Computed values

| Crystal | Case | Theory | Remark | Result |
|---|---|---|---|---|
| free-standing (001) slab of polar orthorhombic (Pca21) ZrO2 with 12 cation layers | polar c axis, 1 O²⁻ moved from the negative face to the positive face per 1×2 surface supercell of 53 Å² | r2SCAN+rVV10 | not checked against measurements; rough, as the bare film leaves this phase | energy change relative to the bare film per pair of surface charges added (negative = favorable) 0.579 eV |
| pre-reaction complex of the gas-phase ligand exchange WCl5 + SiH3N(CH3)2 → W(N(CH3)2)Cl4 + SiH3Cl | in the doublet electronic state | r2SCAN-D4//ωB97X-D3(BJ) | not checked against measurements; strong spin-orbit coupling is left out | ΔH_298 with respect to the isolated reactants -74.2 kJ mol⁻¹ |
| reaction Mo(EtCp)2* + O* → Mo(cyclo[C(CHCH3)CHCHCHCH])(EtCp)* + OH* on Mo(110) | - | optB88-vdW//rev-vdW-DF2 | the same calculation in rev-vdW-DF2 missed its lab check; the barrier may be too low, as DFT didn't follow the whole path | activation energy relative to the separately adsorbed reactants 2.01 eV |
| Ti(CH3) adsorbed on Si-terminated TiSi(210) (axes b < c < a) | - | rev-vdW-DF2 | - | minimum adsorbate–surface Ti–Si distance 2.38 Å; d_min(Ti_ads-Ti_surf) 2.88 Å; minimum adsorbate–surface C–Ti distance 2.41 Å; Ti–C bond length in the adsorbate 2.10 Å; maximum C–H bond distance in the adsorbate 1.12 Å |
| amorphous Ga2O3 | Ga atom (neighbours O at 1.83, 1.85, 1.92 and 1.97 Å; nearest metal Ga at 2.85 Å; 4.82 Å from the defect) at an O vacancy holding one H (charge 0; as H on metal; the missing O was bonded to 3 Ga; nearest metals Ga at 1.9 Å, Ga at 2.0 Å, Ga at 2.4 Å, Ga at 3.4 Å and Ga at 3.6 Å) | HSE06 on r2SCAN geometries | a learned potential made the glass; it may ionize in a larger cell; this form is never the stable one in HSE06 | s-channel spin population in the atom's projector augmented-wave sphere 0.018 electrons; p component of the local spin magnetization in the PAW sphere 0.007 electrons; d contribution to the atomic spin moment inside the PAW sphere 0.001 electrons |
| bare Si(100), with buckled dimers (p(2×2)) | surface Si atom (bonded to 3 Si, and to O of the adsorbate; 0.4 Å below the adsorbate-free surface's top heavy atom) beside intact adsorbed EtCOOH, coverage 0.85 per nm² | r2SCAN+rVV10 | - | minimum Si–Si bond length 2.34 Å; longest Si–Si bond length 2.35 Å; r(Si_surf–O_ads) 1.70 Å |
| ZrO2:Ba (Pca2₁, 6.25% cation-site substitution, 3.12% of O sites vacant for charge balance) | Zr30Ba2O62 SQS (one configuration), (001) film, in-plane strain -2% biaxial, single domain, long axis labelled 1, polarization axis labelled 3 with its sense taken from the fluorite parent | r2SCAN | not checked against measurements; functionals disagree widely | stress-form piezoelectric constant (e33) -0.87 C m⁻² |
| CHC adsorbed on the W (110) facet | - | optB88-vdW//rev-vdW-DF2 | the same calculation in rev-vdW-DF2 missed its lab check | formation energy relative to CH4(g) and H2(g) 0.81 eV |